| formula | space group | case | theory | density of states within about 0.4 eV of the Fermi level [states/eV per atom] |
|---|---|---|---|---|
| ordered TaW<sub>0.5</sub>Mo<sub>0.5</sub>S<sub>4</sub> | P3m1 | substitutional arsenic on the sulfur site (As<sub>S</sub>) (site 6 of 8), 1 out of 32 | v2-sregTM | 0.420 |
| pyrochlore yttrium iridate | - | substitutional indium on the iridium site (In<sub>Ir</sub>), 1 out of 8 | GGA-PBEsol | 0.427 |